DFT results

tetragonal HfZnAu2S4 (space group I-42m)
functional: HSE06
theoretical bandgap: 1.96 eV

Sc4C3N (space group Pm-3m)
functional: r2SCAN
theoretical bandgap: 0.00 eV

alpha-LiAlO2 (space group R-3m), -2.4% biaxial strain in the (0001) plane
functional: rSCAN
theoretical bandgap: 8.22 eV

monoclinic AlGa2Y3N6 (space group Cm)
functional: PBE0@PBE
theoretical bandgap: 3.46 eV

monoclinic GeSi3 (space group P2/m), uniaxial strain ε = -0.5% along [100]
functional: HSE06@PBE
theoretical bandgap: 0.75 eV

hexagonal Zr3P2S3 (space group P-62m)
functional: PBEsol
theoretical bandgap: 0.00 eV

TaWAs2 (space group Pmm2), -3.6% biaxial strain in the (100) plane
functional: optB88-vdW
theoretical bandgap: 0.00 eV

Ba2CoSe2O6Cl2 (space group Pnnm)
functional: PBEsol
remark: doubtful
theoretical bandgap: 0.39 eV

rhombohedral PtCrK4F12 (space group R-3m), +1.5% biaxial (0001) strain at constant perpendicular cell length
functional: r2SCAN
theoretical bandgap: 0.00 eV

orthorhombic AuLaSrSi3 (space group Amm2)
functional: PBEsol
theoretical bandgap: 0.00 eV

monoclinic SiO2 (space group Cc), -3.6% axial strain along [010] at fixed cross-section
functional: r2SCAN
theoretical bandgap: 6.42 eV
experiment: unstrained SiO2 (phase not stated): band gap = 9.0 eV (300 K)

tetragonal PbMgO2 (space group P4/nmm), uniaxial strain ε = +1.6% along [001]
functional: GW (G0W0 from PBE)
theoretical bandgap: 2.78 eV